Computed values

ωB97M-V//ωB97X-D3(BJ) predicts that the gas-phase dissociative ionization e⁻ + GaMe2(nBu) → GaMe(nBu)⁺ + CH3 + 2 e⁻ (remark: not checked against measurements) has a thermochemical reaction threshold ΔE(0 K) of 8.78 eV. r2SCAN on r2SCAN+rVV10 geometries gives a Ru atom (bonded to 7 C, and to 3 Ru of the surface) of intact adsorbed tricarbonyl(2,3-dimethylbutadiene)ruthenium on Ru(0001), with a quarter layer of O in hcp hollows (2×2) (coverage 0.99 per nm²) (remark: at best metastable, as a reacted form is lower) a ground-state Bader charge of Ru of 0.71 e, a q_Bader(Ru) with the core hole (hole charge included) of 0.30 e and an adsorbate Bader electron gain in the core-hole state (overstates charge transfer) of 0.95. r2SCAN+rVV10//rev-vdW-DF2 predicts that the reaction Ni(EtCp)* → Ni(cyclo[C(CHCH3)CHCHCHCH])* + H* on Ni-terminated δ-Ni2Si(100) (axes b < a < c) (remark: the same calculation in rev-vdW-DF2 missed its lab check; the barrier may be too low, as DFT didn't follow the whole path) has a forward activation barrier from the adsorbed reactant of 0.28 eV. ωB97M-V//r2SCAN+rVV10 gives adsorbed CH4 on hydroxylated alpha-Al2O3(0001), 15.3 bridging OH/nm² (coverage 0.73 per nm², intact) (remark: not checked against measurements) an adsorption energy, defined as E(adsorbate/surface) − E(surface) − E(free adsorbate) of -0.18 eV.